Computed values

compound	symmetry	method	result
Pb<sub>2</sub>Pt<sub>3</sub>O<sub>8</sub>	C2/m, #12	r2SCAN+rVV10	layer ionisation energy 4.70 eV; layer electron affinity 2.78 eV; layer thickness between outermost nuclei 4.38 Å; layer spacing in the crystal 5.63 Å; shortest contact between layers 2.80 Å
Ra(OH)At·4H2O	P-1	r2SCAN+rVV10	layer ionisation energy 6.58 eV; layer electron affinity 2.57 eV; layer thickness between outermost nuclei 7.64 Å; layer spacing in the crystal 8.17 Å; shortest contact between layers 2.69 Å
CaInI<sub>2</sub>Br	P2<sub>1</sub>/m, #11	r2SCAN+rVV10	layer ionisation energy 6.15 eV; layer electron affinity 2.60 eV; layer thickness between outermost nuclei 4.77 Å; layer spacing in the crystal 7.12 Å; shortest contact between layers 3.86 Å
Ti<sub>2</sub>TeSe<sub>6</sub>	C2/m, #12	r2SCAN+rVV10	layer ionisation energy 5.58 eV; layer electron affinity 5.23 eV; layer thickness between outermost nuclei 3.15 Å; layer strain when freed 0.0 %; layer spacing in the crystal 6.22 Å; shortest contact between layers 3.50 Å
CoPt<sub>3</sub>O<sub>8</sub>	R-3m, #166	r2SCAN+rVV10	layer ionisation energy 7.53 eV; layer electron affinity 6.95 eV; layer net moment 1 μB per formula unit; layer thickness between outermost nuclei 1.97 Å; layer strain when freed -0.3 %; layer spacing in the crystal 4.25 Å
PtS<sub>2</sub> (platinum(IV) sulfide)	R-3m, #166	r2SCAN+rVV10	layer ionisation energy 6.68 eV; layer electron affinity 4.62 eV; layer thickness between outermost nuclei 2.49 Å; layer strain when freed 0.0 %; layer spacing in the crystal 6.19 Å; shortest contact between layers 3.69 Å
PdSnSe4	P2/m	r2SCAN+rVV10	layer ionisation energy 5.91 eV; layer electron affinity 5.24 eV; layer thickness between outermost nuclei 3.02 Å; layer spacing in the crystal 5.61 Å; shortest contact between layers 3.39 Å
Cs<sub>2</sub>PuAs<sub>2</sub>O<sub>6</sub>	C2/m, #12	r2SCAN+rVV10	layer ionisation energy 4.41 eV; layer electron affinity 3.22 eV; layer net moment 4 μB per formula unit; layer thickness between outermost nuclei 3.93 Å; layer spacing in the crystal 7.11 Å; shortest contact between layers 3.70 Å
Mn5(TeO3)4Cl2	P21/c	r2SCAN+U+rVV10	layer ionisation energy 6.04 eV; layer electron affinity 3.20 eV; layer net moment 5 μB per formula unit; layer thickness between outermost nuclei 8.10 Å; layer spacing in the crystal 8.13 Å; shortest contact between layers 3.17 Å
AlGeTe3	P-31m	r2SCAN+rVV10	layer ionisation energy 5.55 eV; layer electron affinity 3.94 eV; layer thickness between outermost nuclei 3.53 Å; layer strain when freed 0.0 %; layer spacing in the crystal 7.17 Å; shortest contact between layers 4.10 Å
SnTeS<sub>4</sub>	P2/m, #10	r2SCAN+rVV10	layer ionisation energy 6.12 eV; layer electron affinity 5.11 eV; layer thickness between outermost nuclei 3.05 Å; layer spacing in the crystal 5.95 Å; shortest contact between layers 3.61 Å
MnPt2Te6	C2/m	r2SCAN+rVV10	layer ionisation energy 4.71 eV; layer electron affinity 4.58 eV; layer net moment 3 μB per formula unit; layer thickness between outermost nuclei 2.96 Å; layer spacing in the crystal 6.03 Å; shortest contact between layers 3.84 Å
HfS<sub>3</sub> (hafnium trisulphide)	Cmcm, #63	r2SCAN+rVV10	layer ionisation energy 6.25 eV; layer electron affinity 4.78 eV; layer thickness between outermost nuclei 5.87 Å; layer spacing in the crystal 9.10 Å; shortest contact between layers 3.70 Å
Gd<sub>2</sub>PbAt<sub>2</sub>	P-3m1, #164	r2SCAN+rVV10	layer ionisation energy 4.17 eV; layer electron affinity 3.84 eV; layer thickness between outermost nuclei 7.51 Å; layer strain when freed 0.0 %; layer spacing in the crystal 10.98 Å; shortest contact between layers 4.33 Å
TaNS	R-3m, #166	r2SCAN+rVV10	layer ionisation energy 6.68 eV; layer electron affinity 5.62 eV; layer thickness between outermost nuclei 5.96 Å; layer strain when freed 0.0 %; layer spacing in the crystal 9.11 Å; shortest contact between layers 3.72 Å
C13H12Cl2N4OPb	P-1	r2SCAN+rVV10	layer ionisation energy 5.54 eV; layer electron affinity 3.28 eV; layer thickness between outermost nuclei 10.50 Å; layer spacing in the crystal 7.85 Å; shortest contact between layers 2.27 Å
NbSe<sub>2</sub>ICl	P-1, #2	r2SCAN+rVV10	layer ionisation energy 5.41 eV; layer electron affinity 4.12 eV; layer thickness between outermost nuclei 4.36 Å; layer spacing in the crystal 6.70 Å; shortest contact between layers 3.60 Å
MnW<sub>2</sub>Cl<sub>10</sub>	C2/c, #15	r2SCAN+U+rVV10	layer ionisation energy 6.81 eV; layer electron affinity 5.96 eV; layer thickness between outermost nuclei 2.98 Å; layer strain when freed 0.2 %; layer spacing in the crystal 5.79 Å; shortest contact between layers 3.57 Å
PtSnS4	P2/m	r2SCAN+rVV10	layer ionisation energy 6.40 eV; layer electron affinity 4.96 eV; layer thickness between outermost nuclei 2.81 Å; layer spacing in the crystal 5.59 Å; shortest contact between layers 3.48 Å
CrPaTe4	C2/m	r2SCAN+rVV10	layer ionisation energy 5.63 eV; layer electron affinity 4.65 eV; layer thickness between outermost nuclei 3.56 Å; layer strain when freed 0.0 %; layer spacing in the crystal 6.80 Å; shortest contact between layers 3.96 Å
SrSn<sub>3</sub>I<sub>8</sub>	R-3m, #166	r2SCAN+rVV10	layer ionisation energy 6.17 eV; layer electron affinity 3.64 eV; layer thickness between outermost nuclei 3.69 Å; layer strain when freed 0.0 %; layer spacing in the crystal 7.03 Å; shortest contact between layers 4.23 Å
CrI<sub>2</sub>Cl	C2/m, #12	r2SCAN+U+rVV10	layer ionisation energy 6.35 eV; layer electron affinity 4.81 eV; layer net moment 3 μB per formula unit; layer thickness between outermost nuclei 3.16 Å; layer strain when freed 0.0 %; layer spacing in the crystal 6.59 Å
Na2H4TeO6	C2/c	r2SCAN+rVV10	layer ionisation energy 5.86 eV; layer electron affinity 2.14 eV; layer thickness between outermost nuclei 4.02 Å; layer spacing in the crystal 4.47 Å; shortest contact between layers 1.70 Å
BiInSn<sub>2</sub>Se<sub>5</sub>	Cmc2<sub>1</sub>, #36	r2SCAN+rVV10	layer ionisation energy 5.39 eV; layer electron affinity 3.90 eV; layer thickness between outermost nuclei 12.88 Å; layer spacing in the crystal 9.23 Å; shortest contact between layers 3.43 Å
CrSbS<sub>3</sub> (chromium antimony trisulfide)	P2<sub>1</sub>/m, #11	r2SCAN+rVV10	layer ionisation energy 5.54 eV; layer electron affinity 4.80 eV; layer net moment 3 μB per formula unit; layer thickness between outermost nuclei 6.09 Å; layer strain when freed 0.0 %; layer spacing in the crystal 9.01 Å
Bi<sub>2</sub>MgTe<sub>4</sub>	R-3m, #166	r2SCAN+rVV10	layer ionisation energy 5.41 eV; layer electron affinity 3.95 eV; layer thickness between outermost nuclei 10.89 Å; layer strain when freed 0.0 %; layer spacing in the crystal 14.17 Å; shortest contact between layers 4.12 Å
MnIrO<sub>6</sub>	C2, #5	r2SCAN+rVV10	layer ionisation energy 8.27 eV; layer electron affinity 7.95 eV; layer thickness between outermost nuclei 2.15 Å; layer spacing in the crystal 4.49 Å; shortest contact between layers 2.80 Å
Mn2TeS6	C2/m	r2SCAN+rVV10	layer ionisation energy 5.84 eV; layer electron affinity 5.26 eV; layer thickness between outermost nuclei 2.93 Å; layer spacing in the crystal 5.79 Å; shortest contact between layers 3.37 Å
Sc<sub>2</sub>PuCl<sub>6</sub>	C2/m, #12	r2SCAN+rVV10	layer ionisation energy 4.59 eV; layer electron affinity 4.08 eV; layer thickness between outermost nuclei 3.71 Å; layer strain when freed 0.0 %; layer spacing in the crystal 6.49 Å; shortest contact between layers 3.44 Å
InSiTe<sub>3</sub>	C2/m, #12	r2SCAN+rVV10	layer ionisation energy 5.50 eV; layer electron affinity 4.37 eV; layer thickness between outermost nuclei 3.78 Å; layer strain when freed 0.0 %; layer spacing in the crystal 7.32 Å; shortest contact between layers 4.21 Å
Hf<sub>2</sub>TeS<sub>6</sub>	C2/m, #12	r2SCAN+rVV10	layer ionisation energy 6.46 eV; layer electron affinity 4.79 eV; layer thickness between outermost nuclei 2.96 Å; layer strain when freed 0.0 %; layer spacing in the crystal 5.98 Å; shortest contact between layers 3.57 Å
SnGe2TeSe2	Cmc21	r2SCAN+rVV10	layer ionisation energy 4.79 eV; layer electron affinity 3.90 eV; layer thickness between outermost nuclei 5.74 Å; layer spacing in the crystal 8.81 Å; shortest contact between layers 2.98 Å